Computed values

Calculations on B4WY (Pbam, no. 55) (temperature: 600 K) with r2SCAN yield a lattice thermal conductivity (a) of 14 W/(m K), a lattice thermal conductivity (b) of 13 W/(m K) and a lattice thermal conductivity (c) of 21 W/(m K). With r2SCAN, we obtain for pseudo-hollandite Cr5RbSe8 (temperature: 600 K) a lattice thermal conductivity of 1.2 W/(m K), an isotopically pure lattice thermal conductivity of 1.2 W/(m K), a lattice thermal conductivity in 100 nm grains of 1.1 W/(m K), a lattice thermal diffusivity of 0.67 mm²/s, an isochoric heat capacity of 1.85 MJ/(m³ K) and a heat capacity weighted anharmonic linewidth percent of frequency of 4.2.